With r2SCAN+rVV10, we obtain for the reaction O-H* + HfCpCl3 → O-HfCl3* + CpH (HfCpCl3 = trichloro(cyclopentadienyl)hafnium) at a full inhibitor layer of bis(dimethylamino)dimethylsilane (bound by SiMe2(NMe2)2 + H* → SiC4H12N* + C2H7N; 2.1 per nm²), less one molecule per cell, on a-SiO$_2$ (4.1 OH/nm²) (1.45 nm² cell) (remark: not checked against measurements; one patch of a glass that a learned potential made; the reference layer relaxed to a lower form; the slab has a lower form) an apparent activation energy relative to the separated reactants of 0.84 eV, a surface reaction barrier starting from the adsorbed state of 1.55 eV, a ΔE$_{TS}$ = E$_{TS}$(with inhibitor) − E$_{TS}$(without inhibitor), best site on each surface of 0.86 eV, an E(adsorbed products) − E(separated reactants) of 0.13 eV and a ΔE, separated reactants → separated products of 0.12 eV.
With optB88-vdW//r2SCAN+rVV10, we obtain for the reaction MoCl5 → MoCl4* + Cl* at a full inhibitor layer of acetic acid (bound by AcOH → C2H3O2* + ½ H2; 7.6 per nm²), less one molecule per cell, on pristine Ru(0001) (1.57 nm² cell) (remark: not checked against measurements; from a constrained structure, not a true saddle; the inhibitors move aside, over an unknown barrier; the top may be a constrained point on the way into the layer) an apparent activation energy relative to the separated reactants of -0.97 eV and a ΔE$_{TS}$ = E$_{TS}$(with inhibitor) − E$_{TS}$(without inhibitor), best site on each surface of 3.99 eV.
With r2SCAN+rVV10, we obtain for the reaction Ta(NMe2)5 → Ta(NMe2)4* + NMe2* (Ta(NMe2)5 = pentakis(dimethylamido)tantalum) on a-Al$_2$O$_3$ (7.2 OH/nm²) (1.11 nm² cell) (remark: this method missed its lab check on barriers; a higher saddle may lie on the way; a lower path may exist; crowded by its periodic images; one patch of a glass that a learned potential made; other bonds change too; the slab has a lower form) an apparent activation energy relative to the separated reactants of 1.26 eV.
With HSE06-D3(BJ)//r2SCAN+rVV10, we obtain for the reaction N-[C6H12BO2]* + MoCl5 → N-MoCl4* + [C6H12BO2]Cl at a full inhibitor layer of pinacolborane (bound by HBpin + H* → BC6H12O2* + H2; 1.7 per nm²) on non-crystalline Si$_3$N$_4$ with 4.3 surface NH$_2$ and 4.3 surface NH per square nanometer (1.16 nm² cell) (remark: not checked against measurements; its edge-sharing tetrahedra may be unusually reactive; one patch of a glass that a learned potential made; the slab has a lower form) an apparent activation energy relative to the separated reactants of 1.24 eV, an E(adsorbed products) − E(separated reactants) of -0.52 eV and a ΔE, separated reactants → separated products of -0.27 eV.
Calculations on the reaction Hf(NMe2)4 → Hf(NMe2)3* + NMe2* (Hf(NMe2)4 = tetrakis(dimethylamido)hafnium) at a full inhibitor layer of HCOOH (bound by HCOOH → CHO2* + ½ H2; 7.4 per nm²), less one molecule per cell, on pristine W(110) (1.48 nm² cell) with r2SCAN+rVV10 (remark: not checked against measurements; the inhibitors move aside, over an unknown barrier) yield an apparent activation energy relative to the separated reactants of 0.70 eV, a surface reaction barrier starting from the adsorbed state of 1.65 eV, a ΔE$_{TS}$ = E$_{TS}$(with inhibitor) − E$_{TS}$(without inhibitor), best site on each surface of 4.28 eV and an E(adsorbed products) − E(separated reactants) of -0.11 eV.
With optB88-vdW//r2SCAN+rVV10, we obtain for the reaction [C2H3O2]* + Ru(chd)(CO)3 → [C2H3O2]Ru(chd)(CO)2* + CO (Ru(chd)(CO)3 = tricarbonyl(1,3-cyclohexadiene)ruthenium) at a full inhibitor layer of acetic acid (bound by AcOH → C2H3O2* + ½ H2; 5.6 per nm²) on bare TiN(100) (1.78 nm² cell) (remark: not checked against measurements; from a constrained structure, not a true saddle) an apparent activation energy relative to the separated reactants of 3.59 eV.